The (010) surface plane of HfZrO4 (hafnium zirconate) (space group Pc, #7) (t_film = 5.0 Å) was studied in HSE06@PBE, where its electron affinity (EA) equals 3.2 eV.
The (111) surface plane of Ge (germanium) (13.3 Å film with H-terminated surfaces) was studied in HSE03, where its electron affinity (EA) equals 3.9 eV.
A sheet of HfZr2SnSe8 (space group C2/m) (2 layers) was studied in PBE+D3(BJ), where its electron affinity (EA) equals 5.6 eV.
The (110) surface of CsRbGeF6 (space group F-43m) (9.5 Å film) was studied in DFT (LDA), where its electron affinity (EA) equals 2.8 eV.
An atomically thin sheet of Sc2Sb2SeS2Te3 was studied in DFT-PBE (remark: doubtful), where its electron affinity (EA) equals 4.6 eV.
An atomically thin sheet of HfZrS4 (space group C2/m, #12) (thickness of 4 layers) was studied in DFT (LDA), where its electron affinity (EA) equals 5.6 eV.
An atomically thin sheet of InGaSe2 (space group R3m, #160) (thickness of 2 layers) was studied in PBE0@PBE (remark: doubtful), where its electron affinity (EA) equals 3.7 eV.
Within DFT (LDA), MgCdS2 (11-20) (space group P3m1, #156) (t_film = 8.1 Å) is found to have an electron affinity (EA) of 4.1 eV.